rev-vdW-DF2 predicts that Rh(CH3)(PF3)2(ads) on Rh(211) (remark: some starts fell apart, so it may be short-lived) has a shortest adsorbate-surface Rh-Rh bond length of 2.66 Å, a d_min(C–Rh), adsorbate C to surface Rh of 2.23 Å, a d_min(H–Rh), adsorbate H to surface Rh of 1.89 Å, a d_min(P–Rh), adsorbate P to surface Rh of 2.25 Å, a r(Rh–C) within the adsorbate of 2.17 Å and a r(C–H) within the adsorbate of 1.20 Å.

RPBE//r2SCAN+rVV10 predicts that the reaction HF(g) → HF(surface, split or whole) on initially bare Ge(100), with buckled dimers (p(2×2)), after adsorbing 0.8 HF per nm² (1.28 nm² cell) (remark: r2SCAN+rVV10 missed its lab check on metals) has a cumulative average reaction energy up to this coverage, starting from zero of -1.06 eV.